Relaxed structures from a DFT study of H2O2 adsorbed on bare wurtzite ZnO(10-10)

They can include metastable forms and reference structures, such as a clean host or a free molecule. Learned potentials proposed many of the starting structures, and made any amorphous part.

A slab (H2O66Zn64), relaxed in r2SCAN+rVV10 with the first 64 atoms held:
132
Lattice="12.9027 0 0 0 10.3924 0 0 0 26" pbc="T T F"
O 1.611 1.972 5
O 4.837 1.972 5
O 8.062 1.972 5
O 11.288 1.972 5
O 1.611 7.168 5
O 4.837 7.168 5
O 8.062 7.168 5
O 11.288 7.168 5
Zn 1.607 0.163 5.344
Zn 4.833 0.163 5.344
Zn 8.059 0.163 5.344
Zn 11.284 0.163 5.344
Zn 1.607 5.359 5.344
Zn 4.833 5.359 5.344
Zn 8.059 5.359 5.344
Zn 11.284 5.359 5.344
Zn 3.224 2.578 5.815
Zn 6.45 2.578 5.815
Zn 9.675 2.578 5.815
Zn 12.901 2.578 5.815
Zn 3.224 7.774 5.815
Zn 6.45 7.774 5.815
Zn 9.675 7.774 5.815
Zn 12.901 7.774 5.815
O 3.22 4.541 5.964
O 6.446 4.541 5.964
O 9.671 4.541 5.964
O 12.897 4.541 5.964
O 3.22 9.737 5.964
O 6.446 9.737 5.964
O 9.671 9.737 5.964
O 12.897 9.737 5.964
O 0.003 1.941 7.765
O 3.228 1.941 7.765
O 6.454 1.941 7.765
O 9.68 1.941 7.765
O 0.003 7.137 7.765
O 3.228 7.137 7.765
O 6.454 7.137 7.765
O 9.68 7.137 7.765
Zn -0.001 5.179 7.878
Zn 3.225 5.179 7.878
Zn 6.45 5.179 7.878
Zn 9.676 5.179 7.878
Zn -0.001 10.376 7.878
Zn 3.225 10.376 7.878
Zn 6.45 10.376 7.878
Zn 9.676 10.376 7.878
Zn 1.616 2.556 8.675
Zn 4.841 2.556 8.675
Zn 8.067 2.556 8.675
Zn 11.293 2.556 8.675
Zn 1.616 7.752 8.675
Zn 4.841 7.752 8.675
Zn 8.067 7.752 8.675
Zn 11.293 7.752 8.675
O 1.612 4.53 8.758
O 4.838 4.53 8.758
O 8.064 4.53 8.758
O 11.289 4.53 8.758
O 1.612 9.726 8.758
O 4.838 9.726 8.758
O 8.064 9.726 8.758
O 11.289 9.726 8.758
O 1.617 1.93 10.558
O 4.841 1.934 10.562
O 8.062 1.933 10.556
O 11.297 1.932 10.56
Zn 1.615 5.158 10.644
Zn 4.845 5.164 10.638
Zn 8.066 5.168 10.627
Zn 11.292 5.16 10.636
O 1.605 7.131 10.568
O 4.854 7.136 10.568
O 8.058 7.133 10.551
O 11.28 7.13 10.557
Zn 1.611 10.344 10.643
Zn 4.835 10.347 10.642
Zn 8.06 10.35 10.637
Zn 11.299 10.347 10.64
Zn 0.006 2.582 11.438
Zn 3.227 2.585 11.436
Zn 6.454 2.568 11.445
Zn 9.678 2.554 11.438
Zn 3.229 7.77 11.44
Zn 9.661 7.802 11.447
O 9.67 4.516 11.534
Zn 6.474 7.79 11.477
Zn 12.884 7.765 11.462
O 9.679 9.76 11.543
O 0 4.54 11.555
O 3.234 4.544 11.555
O 6.463 4.531 11.553
O 0.002 9.725 11.553
O 3.224 9.73 11.55
O 6.449 9.75 11.553
O 0.009 1.921 13.346
O 3.226 1.941 13.348
O 9.651 7.146 13.302
O 9.66 1.942 13.363
O 6.477 1.958 13.372
Zn 6.429 5.199 13.448
Zn 9.73 5.203 13.416
O 3.226 7.14 13.36
O 12.87 7.14 13.384
O 6.458 7.15 13.368
Zn 0.001 5.176 13.507
Zn 3.238 5.176 13.509
Zn 9.661 10.343 13.498
Zn 12.892 10.342 13.503
Zn 3.219 10.366 13.495
Zn 6.478 10.36 13.503
Zn 4.838 2.744 13.968
Zn 11.297 2.729 13.955
Zn 1.61 2.759 13.963
Zn 8.076 2.78 13.996
Zn 1.599 7.946 13.967
Zn 11.228 7.925 14.043
Zn 4.845 7.975 13.962
Zn 8.069 7.884 14.246
O 11.283 4.538 14.296
O 1.619 4.567 14.317
O 4.859 4.556 14.319
O 8.084 4.617 14.349
O 8.066 9.746 14.329
O 1.613 9.756 14.319
O 4.842 9.786 14.309
O 11.28 9.755 14.325
H 8.203 5.625 15.342
O 8.26 6.573 15.842
O 9.683 6.682 16.149
H 9.646 6.736 17.114
